Compound  Space group  Theory  Remark  Crystallographic density Dx [g cm⁻³]  observed
BaRhF6  #166  r²SCAN  -  5.06  -
Ba2NbO4  #14  r²SCAN  -  5.52  -
Ir2CoGa  Fm-3m  r²SCAN  -  16  -
Y2Pt3Al4Ge  #115  r²SCAN  -  8.48  -
AuSn4  #88  r²SCAN  elastically unstable  8.55  AuSn4 (η, PtSn4 type, Aea2): density 9.2 g/cm³
Ba3RhN3  P63/m  r²SCAN  -  5.84  -
NaCu3Te2  #166  r²SCAN  elastically unstable  6.29  -
Sr2Au4GeSb3  #115  r2SCAN+rVV10  -  9.55  -